Calculated properties

HNMe2 adsorbed on Si(100)-(2×1), with one Cl on each dimer atom (undissociated, 0.85 molecules/nm²) was studied in RPA+rSE@PBEsol//r2SCAN+rVV10 (remark: not checked against measurements), where its adsorbate binding energy Eb (more negative = stronger binding) equals -0.29 eV.
SiH2F2 on the (211) surface of iridium was studied in rev-vdW-DF2 (remark: this method missed its lab check; some starts fell apart, so it may be short-lived), where its adsorption energy ΔE_ads (exothermic negative) equals -0.31 eV and its ΔE_form with HF, SiH4 and H2 gases as the energy reference equals -2.79 eV.
TaBr3 adsorbate on Al3Ta(110), Al-terminated was studied in optB88-vdW//rev-vdW-DF2 (remark: the same calculation in rev-vdW-DF2 missed its lab check), where its adsorption energy ΔE_ads (exothermic negative) equals -4.16 eV and its energy of formation from Ta(s), HBr(g) and H2(g) equals -4.30 eV.
Within rev-vdW-DF2, atomic N adsorbed on bare θ-TaN(0001), ending in Ta (adsorbate surface density 1.12 × 10¹⁸ m⁻²) (remark: the same calculation in r2SCAN+rVV10 missed its lab check; the surface is metastable, as it has a lower form) is found to have an adsorbate binding energy Eb (more negative = stronger binding) of -7.91 eV and an Ead referenced to 0.5 N2 of -2.75 eV.
Ta(NMe2)5 adsorbed on 4H-SiC(0001), with one H on each top Si atom (coverage 1.02 per nm², intact) was studied in ωB97M-V//r2SCAN+rVV10 (remark: not checked against measurements), where its adsorbate binding energy Eb (more negative = stronger binding) equals -0.85 eV.
RuF3 adsorbate on RuAl(100), Al-terminated was studied in rev-vdW-DF2 (remark: this method missed its lab check; some starts fell apart, so it may be short-lived), where its adsorption energy ΔE_ads (exothermic negative) equals -6.58 eV and its energy of formation from Ru(s), HF(g) and H2(g) equals -2.14 eV.
Within RPBE-D3//r2SCAN+rVV10, SiMe3(NEt2) adsorbed on amorphous SiO2 with 4.1 OH per nm² (undissociated, 0.69 molecules/nm²) (remark: the same calculation in r2SCAN+rVV10 missed its lab check; one small patch, and a learned potential made the glass; the surface is metastable, as it has a lower form; at best metastable, as a reacted form is lower in r2SCAN+rVV10) is found to have an adsorbate binding energy Eb (more negative = stronger binding) of -1.08 eV.
ZnEt2 adsorbed on Si0.5Ge0.5(100)-(2×1), with one H on each dimer atom (coverage 0.82 per nm², intact) was studied in RPA+rSE@PBEsol//r2SCAN+rVV10 (remark: not checked against measurements; one random arrangement of the alloy; at best metastable, as a reacted form is lower in r2SCAN+rVV10), where its adsorbate binding energy Eb (more negative = stronger binding) equals -0.57 eV.